First-principles data

Within PBEsol on HSE06 geometries, a vacancy of Si next to interstitial F in diamond cubic Si [Fd-3m] (charge -1, spin 1, about C3v symmetry, nucleus: Si with 4 Si at 2.35 to 2.36 Å, 3.89 Å from the atom with the most spin, mean of 3 alike) (remark: the isotropic part lacks core polarization) is found to have an isotropic hyperfine interaction with the ²⁹Si nucleus of -10.3 MHz and a silicon-29 dipolar hyperfine coupling constant (A∥ − A_iso)/2 of -1.38 MHz.
Within r²SCAN on HSE06 geometries, interstitial Si in 4H-SiC [P63mc] (4H polytype, charge -1, spin 1/2, about C1 symmetry, nucleus: Si with 4 C at 1.83 to 1.90 Å, 2.76 Å from the atom with the most spin) (remark: this charge is never the stable one; the isotropic part lacks core polarization) is found to have an isotropic hyperfine interaction with the ²⁹Si nucleus of -21.9 MHz and a silicon-29 dipolar hyperfine coupling constant (A∥ − A_iso)/2 of -1.63 MHz.
Within r²SCAN on HSE06 geometries, a vacancy of N next to interstitial H in beta-Si3N4 [P63/m] (charge -3, spin 1/2, on the N site with 3 Si at a mean 1.74 Å, about Cs symmetry, nucleus: Si with 3 N at 1.83 Å and 1 Si at 2.38 Å, 2.38 Å from the atom with the most spin, mean of 2 alike) (remark: the isotropic part lacks core polarization) is found to have an isotropic hyperfine interaction with the ²⁹Si nucleus of -77.5 MHz and a silicon-29 dipolar hyperfine coupling constant (A∥ − A_iso)/2 of -20.3 MHz.